Computed values

Within r2SCAN+rVV10, In2 Mn1 Se6 Zr2 in C2/m is found to have an electron density of states mass of 3.1 m_e, an effective density of conduction states at 300 K of 1.4e+20 per cm³, a distance to the next conduction band of its spin of 0.04 eV, a hole mass of 0.33 m_e, a hole density of states mass of 0.53 m_e and an effective density of valence states at 300 K of 9.6e+18 per cm³. O5 Si1 Sr1 V1 in C2/c was studied in r2SCAN+U, where its electron density of states mass equals 7.1 m_e, its effective density of conduction states at 300 K equals 4.7e+20 per cm³, its distance to the next conduction band of its spin equals 0.00 eV, its hole mass equals 5.1 m_e, its hole density of states mass equals 6.0 m_e and its effective density of valence states at 300 K equals 3.7e+20 per cm³. monoclinic TlGaSe2 in C2/c was studied in r2SCAN+rVV10, where its electron density of states mass equals 0.81 m_e, its effective density of conduction states at 300 K equals 1.8e+19 per cm³, its distance to the next conduction band equals 0.12 eV, its hole mass equals 0.29 m_e, its hole density of states mass equals 0.35 m_e and its effective density of valence states at 300 K equals 5.2e+18 per cm³. Within DFT (r2SCAN), Am1 Ge1 O1 in R3̄m is found to have an electron density of states mass of 4.4 m_e, an effective density of conduction states at 300 K of 2.3e+20 per cm³, a distance to the next conduction band of its spin of 1.20 eV, a hole mass of 1.0 m_e, a hole density of states mass of 2.6 m_e and an effective density of valence states at 300 K of 1.1e+20 per cm³.